When a surface Hf atom (bonded to 6 O, and to C of the adsorbate; 1.5 Å below the adsorbate-free surface's top heavy atom; one of 2 alike) beside intact adsorbed MgCp2 on hydroxylated monoclinic HfO2(-111) surface (2.3 terminal OH/nm², 2.3 bridging OH/nm²) (coverage 0.76 per nm²) is calculated with PBEsol ΔSCF on r²SCAN+rVV10 geometries (remark: its lab check passed, but had no case like this; partly dissociated, with a bond stretched by over 18%; its calibration, in a metal, may not carry over; less sure for a transition metal in a compound), the core-level Hf 4f7/2 binding energy (from the vacuum level of the adsorbate-free surface, calibrated to one measured line) is 20.99 eV.